PET-OMAD-S (machine-learned potential) predicts that ordered Ga0.75Al0.25N(11-20) in P3m1, #156 (d_slab = 6.4 Å) has a surface energy σ of 1.92 J/m².
SevenNet-l3i5+D3(BJ) (machine-learned potential) predicts that ordered In0.25Ga0.75As(010) in Cm, #8 (d_slab = 6.1 Å) has a surface energy σ of 0.71 J/m².
LDA predicts that MnZn(110) in Pm-3m, #221 (d_slab = 12.7 Å) (remark: not the ground state) has a surface energy σ of 2.60 J/m².
PET-OMat-S (machine-learned potential) predicts that GaAlNAs(11-20) in P3m1, #156 (d_slab = 5.3 Å) has a surface energy σ of 0.30 J/m².
revTPSS predicts that tetragonal zirconium oxide(100) (d_slab = 9.1 Å) (remark: doubtful: it includes the strain energy of another functional's geometry) has a surface energy σ of 1.47 J/m². In experiments on ZrO2 (tetragonal, P42/nmc), the mean surface energy is 0.9 J/m² (powder, nanostructure, surface enthalpy, nanocrystalline, area from XRD crystallite size, oxide melt solution calorimetry).
PBE gives hcp nickel(10-10) (d_slab = 4.3 Å) a surface energy σ of 1.97 J/m². As measured, Ni (Fm-3m) has a mean surface energy of 2.28 J/m².
r²SCAN predicts that Al2Cu(001) in P2/m, #10 (d_slab = 19.7 Å) (remark: doubtful: it includes the strain energy of another functional's geometry) has a surface energy σ of 0.99 J/m².
EAM (force field) gives TaW3Mo(010) in Fmm2, #42 (d_slab = 6.7 Å) a surface energy σ of 2.37 J/m².
r²SCAN gives h-TiAl2(100) (d_slab = 11.8 Å) (remark: doubtful: it includes the strain energy of another functional's geometry) a surface energy σ of 1.90 J/m².
WC gives the (110) surface plane of tetrataenite (FeNi) (d_slab = 8.7 Å) (remark: doubtful: it includes the strain energy of another functional's geometry) a surface energy σ of 2.75 J/m².
PBEsol predicts that Ge2SiC(11-20) in P3m1, #156 (d_slab = 3.5 Å) has a surface energy σ of 0.68 J/m².
PBEsol+D3(BJ) gives the (010) surface of LiBC5 in Amm2 (3.8 Å film) (remark: doubtful: it includes the strain energy of another functional's geometry) a surface energy σ of 4.14 J/m².